Simulation summary

ordered MgSe$_{0.25}$Te$_{0.75}$ (P$\bar{4}$m2, #115) by MS2 (remark: doubtful: it includes the strain energy of another functional's geometry) → formation enthalpy -1.03 eV/atom
ordered Hf$_{0.5}$Zr$_{0.5}$O$_2$ (P4/nbm, #125) by r2SCAN meta-GGA → unit cell dimension a 5.096 Å, length of lattice vector c 5.071 Å, mass density 8.417 g/cm3, average nearest-neighbor distance 2.080 Å, shortest Zr–X distance (X any atom) 2.058 Å
RhIrO4 (Cmmm) by r2SCAN meta-GGA → cell volume per atom 10.6 A^3/atom
ordered TiGe$_{0.5}$Si$_{1.5}$ (P2/c, #13) by r2SCAN meta-GGA → N(E) within ~0.4 eV of E$_F$ 0.341 states/eV per atom
NTa (I4$_1$md, #109), +1% isotropic strain within the (001) plane by r2SCAN meta-GGA → m$_e$* 0.50 m0
W2MoSi6 (C222), +1% biaxial strain in the (001) plane by DFT (PBEsol) (remark: without LO-TO splitting) → highest phonon wavenumber at q = 0 (without LO–TO splitting) 422 cm⁻¹
SnCN2H5Br3 (Amm2), on the lattice of SnCN2H5I3 by revPBE → theoretical bandgap 1.80 eV
wurtzite CuI (P6$_3$mc, #186), ε_[0001] = +3%, uniaxial by AM05 (remark: doubtful) → tension-positive uniaxial stress 2.032 GPa
hexagonal Cl$_3$Gd, ε_[0001] = +1%, uniaxial by DFT (PBEsol) → average transverse strain -0.501 %
BaSnZr2O6 (P4/mmm), at 2 GPa by DFT (PBEsol) → cell volume per atom 14.2 A^3/atom
1T-CrS$_2$ by SCAN → N(E) within ~0.2 eV of E$_F$ 0.487 states/eV per atom, average Fermi velocity 4.131 10⁵ m/s, spin polarisation of the electronic states near the Fermi level 65.18 %, largest on-site spin moment 2.639 Bohr magnetons
Cu$_3$Mn$_2$ (C2/m, #12), +2% isotropic strain within the (001) plane by MACE-MPA-0 (machine-learned potential) → cell volume per atom 13.0 A^3/atom
ordered YCI$_{0.5}$Br$_{0.5}$, two-dimensional structure, uniaxial strain of +2% parallel to the shortest primitive vector by CHGNet 0.3.0 (machine-learned potential) → E$_{strain}$ 0.645 meV per atom, σ$_{2D}$ (uniaxial, tensile positive) 0.439 N/m
Sn2GeSi3N8 (Pm) by PET-OMAD-S (machine-learned potential) → cell volume per atom 12.6 A^3/atom
Zn2SeTe (P3m1) by DFT (PBE) → hole conductivity effective mass (directional harmonic mean) 0.203 m0, G$_H$ 23.91 GPa, E$_{VRH}$ 61.71 GPa, elastic constant C$_{11}$ 82.62 GPa, elastic constant C$_{12}$ 35.57 GPa
L12 Pd$_3$Sn, ε_[111] = +0.5%, uniaxial by DFT (PBE) (remark: without LO-TO splitting) → highest phonon wavenumber at q = 0 (without LO–TO splitting) 186 cm⁻¹
Cd$_2$Se$_2$TeZn (P3m1, #156) by PET-OMAD-S (machine-learned potential) (remark: without LO-TO splitting) → highest phonon wavenumber at q = 0 (without LO–TO splitting) 214 cm⁻¹
HfO$_4$V (I$\bar{4}$m2, #119), alternating spin-up and spin-down (110) planes by DFT (PBEsol) → cell volume per atom 12.2 A^3/atom
ordered Ge$_{0.9}$Si$_{0.1}$ (R3m, #160), -1.5% (0001) biaxial strain, out-of-plane dimension fixed by r2SCAN meta-GGA → E$_{strain}$ 6.618 meV per atom, half-trace of the in-plane stress tensor (compression negative) -3.233 GPa
ClCr$_2$P (P$\bar{4}$m2, #115) by SevenNet-0 (machine-learned potential) → formation enthalpy -0.03 eV/atom
Pb$_2$S$_2$SeZn (P3m1, #156) by PET-OMAD-S (machine-learned potential) → G$_H$ 16.73 GPa, E$_{VRH}$ 46.04 GPa, elastic constant C$_{11}$ 73.79 GPa, elastic constant C$_{12}$ 56.89 GPa, elastic constant C$_{13}$ 47.53 GPa, elastic constant C$_{33}$ 109.5 GPa
B$_4$Co$_3$Ni$_5$ (Amm2, #38), at 6 GPa by DFT (PBE) → longest center-to-vertex distance in the Ni coordination polyhedron 2.688 Å, volume strain ε$_V$ -2.205 %
HfO$_6$Pb$_2$Sn (P4/mmm, #123) by DFT (PBE) → hole conductivity effective mass (directional harmonic mean) 1.742 m0
BaPb2Sn3O9 (P4/mmm) by SCAN (remark: doubtful: it includes the strain energy of another functional's geometry) → formation enthalpy -1.85 eV/atom